Simulation summary

Within DFT (r2SCAN), In1 N1 O1 Zn1 (space group No. 26) (absolute temperature 600 K) is found to have a lattice thermal conductivity κ_L of an individual 100 nm crystallite along the a axis of 5.0 W/(m K), a κ_L along b in a single 100 nm grain of 3.8 W/(m K) and an intragrain lattice thermal conductivity along c for a grain size of 100 nm of 4.8 W/(m K). iron antimonate (FeSbO4) (space group No. 65) was studied in r²SCAN+U, where its Fe RMS displacement per axis at 0 K equals 0.038 Å, its Sb RMS displacement per axis at 0 K equals 0.028 Å and its O RMS displacement per axis at 0 K equals 0.053 Å.